reaction B(NH2)2(NHB(OH)2) + H2O → B(NH2)3 + B(OH)3 in aqueous solution, undissociated species, c = 1 mol/L, pure H2O as implicit solvent only
functional: ωB97M-V/C-PCM//B3LYP-D4
remark: checked against only a few measurements
Gibbs free energy of reaction at 25 °C: -40.1 kJ/mol

Ru [P63/mmc], free-standing 0.85 nm thick (0001) film, 4 atomic layers, 300 K, current along [11-20]
functional: PBEsol + non-self-consistent spin-orbit coupling on rescaled r²SCAN geometries
remark: not checked against measurements
conductance per unit width in the ballistic limit (Fermi energy shifted by -0.2 eV): 19.8 G₀/nm
conductance per unit width in the ballistic limit (Fermi energy shifted by -0.1 eV): 19.6 G₀/nm
conductance per unit width in the ballistic limit (Fermi energy shifted by +0.1 eV): 19.9 G₀/nm
conductance per unit width in the ballistic limit (Fermi energy shifted by +0.2 eV): 17.6 G₀/nm

gaseous SiMe3(acac), name: (acetylacetonato)trimethylsilane
functional: PBE0-D3(BJ)//ωB97X-D3(BJ)
remark: not checked against measurements
vertical IE: 8.60 eV
IE_ad (cation made up of loosely associated fragments): 7.10 eV
EA (adiabatic): 0.33 eV
anion vertical detachment energy: 0.97 eV

Pca2₁ Hf0.5Zr0.5O2 with 6.25% Ge on the cation sites, (111) epitaxial film, biaxial strain of -2%, alloy modelled by one Hf15Zr15Ge2O64 SQS, spatially uniform switching by oxygen transit through the metal planes, via Pbcm
functional: r²SCAN+rVV10
remark: this method missed its lab check; real films switch at far lower fields
theoretical intrinsic coercivity from the steepest slope of the polarization-reversal path, forward: 16.7 MV/cm
backward intrinsic coercive field (maximum-slope estimate from the switching path): 15.3 MV/cm